Calculated properties

Task: estimate the transition-state theory with Eckart tunneling on PW6B95-D3(BJ)//ωB97X-D3(BJ) result for the gas-phase reaction SiH2Cl2 + CH3C(O)OH → SiHCl2OC(CH3)(O) + H2 (remark: the same calculation in ωB97M-V missed its lab check on rates).
Answer: log10 of the rate constant in cm³ molecule⁻¹ s⁻¹ (100 °C, high-pressure limit) -25.2, log10 of the rate constant in cm³ molecule⁻¹ s⁻¹ (200 °C, high-pressure limit) -23.2, log10 of the rate constant in cm³ molecule⁻¹ s⁻¹ (300 °C, high-pressure limit) -21.8 and log10 of the rate constant in cm³ molecule⁻¹ s⁻¹ (400 °C, high-pressure limit) -20.8

Q: What does transition-state theory with Eckart tunneling on PBE0-D3(BJ)//ωB97X-D3(BJ) give for the gas-phase reaction Nb(NH2)F4 + NH3 → Nb(NH2)2F3 + HF (remark: the same calculation in ωB97M-V missed its lab check on rates)?
A: The log10 of the rate constant in cm³ molecule⁻¹ s⁻¹ (100 °C, high-pressure limit) is -20.9, the log10 of the rate constant in cm³ molecule⁻¹ s⁻¹ (200 °C, high-pressure limit) is -19.2, the log10 of the rate constant in cm³ molecule⁻¹ s⁻¹ (300 °C, high-pressure limit) is -18.1 and the log10 of the rate constant in cm³ molecule⁻¹ s⁻¹ (400 °C, high-pressure limit) is -17.3.

Task: estimate the transition-state theory with Eckart tunneling on r2SCAN-D4//ωB97X-D3(BJ) result for the gas-phase addition of SiH2Cl2 onto Ta((CH3)3CN)(N(CH3)2)3, yielding the adduct Ta(SiH2ClNC(CH3)3)(N(CH3)2)3Cl (remark: not checked against measurements; overstated, as the saddle lies below the reactants; may be far slower at low pressure).
Answer: log10 of the rate constant in cm³ molecule⁻¹ s⁻¹ (100 °C, high-pressure limit) -16.9, log10 of the rate constant in cm³ molecule⁻¹ s⁻¹ (200 °C, high-pressure limit) -16.8, log10 of the rate constant in cm³ molecule⁻¹ s⁻¹ (300 °C, high-pressure limit) -16.7 and log10 of the rate constant in cm³ molecule⁻¹ s⁻¹ (400 °C, high-pressure limit) -16.6

Task: estimate the transition-state theory with Eckart tunneling on ωB97M-V//ωB97X-D3(BJ) result for the gas-phase protolysis Pt(CH3)(NH2)(cod) + NH3 → Pt(NH2)2(cod) + CH4 (cod: 1,5-cyclooctadiene) (remark: this method missed its lab check on rates).
Answer: log10 of the rate constant in cm³ molecule⁻¹ s⁻¹ (100 °C, high-pressure limit) -40.0, log10 of the rate constant in cm³ molecule⁻¹ s⁻¹ (200 °C, high-pressure limit) -34.8, log10 of the rate constant in cm³ molecule⁻¹ s⁻¹ (300 °C, high-pressure limit) -31.2 and log10 of the rate constant in cm³ molecule⁻¹ s⁻¹ (400 °C, high-pressure limit) -28.6

Task: estimate the transition-state theory with Eckart tunneling on ωB97M-V//ωB97X-D3(BJ) result for the gas-phase insertion TiCpCl3 + SiF2 → Ti(SiClF2)CpCl2 (remark: this method missed its lab check on rates; overstated, as the saddle lies below the reactants; may be far slower at low pressure).
Answer: log10 of the rate constant in cm³ molecule⁻¹ s⁻¹ (100 °C, high-pressure limit) -16.5, log10 of the rate constant in cm³ molecule⁻¹ s⁻¹ (200 °C, high-pressure limit) -16.4, log10 of the rate constant in cm³ molecule⁻¹ s⁻¹ (300 °C, high-pressure limit) -16.2 and log10 of the rate constant in cm³ molecule⁻¹ s⁻¹ (400 °C, high-pressure limit) -16.1

Task: estimate the transition-state theory with Eckart tunneling on PBE0-D3(BJ)//ωB97X-D3(BJ) result for the gas-phase reaction PtF6 + CH3OH → Pt(CH3O)F5 + HF (remark: the same calculation in ωB97M-V missed its lab check on rates; in ωB97M-V at 300 °C it's limited by collisions, so only an upper bound; overstated, as the saddle lies below the reactants; strong spin-orbit coupling is left out).
Answer: log10 of the rate constant in cm³ molecule⁻¹ s⁻¹ (100 °C, high-pressure limit) -9.5, log10 of the rate constant in cm³ molecule⁻¹ s⁻¹ (200 °C, high-pressure limit) -9.6, log10 of the rate constant in cm³ molecule⁻¹ s⁻¹ (300 °C, high-pressure limit) -9.9 and log10 of the rate constant in cm³ molecule⁻¹ s⁻¹ (400 °C, high-pressure limit) -10.1

Task: estimate the transition-state theory with Eckart tunneling on CCSD(T)//ωB97X-D3(BJ) result for the gas-phase ligand exchange SiH(CH3)3 + GeH4 → SiH2(CH3)2 + GeH3CH3 (remark: not checked against measurements; its basis overbinds saddles with such heavy atoms, so the barrier is probably too low).
Answer: log10 of the rate constant in cm³ molecule⁻¹ s⁻¹ (100 °C, high-pressure limit) -60.0, log10 of the rate constant in cm³ molecule⁻¹ s⁻¹ (200 °C, high-pressure limit) -50.1, log10 of the rate constant in cm³ molecule⁻¹ s⁻¹ (300 °C, high-pressure limit) -43.7 and log10 of the rate constant in cm³ molecule⁻¹ s⁻¹ (400 °C, high-pressure limit) -39.2

Q: What does transition-state theory with Eckart tunneling on CCSD(T)//ωB97X-D3(BJ) give for the gas-phase reaction TiF4 + CH3CH2OH → Ti(CH3CH2O)F3 + HF (remark: the same calculation in ωB97M-V missed its lab check on rates; its basis overbinds saddles with such heavy atoms, so the barrier is probably too low)?
A: The log10 of the rate constant in cm³ molecule⁻¹ s⁻¹ (100 °C, high-pressure limit) is -15.3, the log10 of the rate constant in cm³ molecule⁻¹ s⁻¹ (200 °C, high-pressure limit) is -15.1, the log10 of the rate constant in cm³ molecule⁻¹ s⁻¹ (300 °C, high-pressure limit) is -15.0 and the log10 of the rate constant in cm³ molecule⁻¹ s⁻¹ (400 °C, high-pressure limit) is -14.8.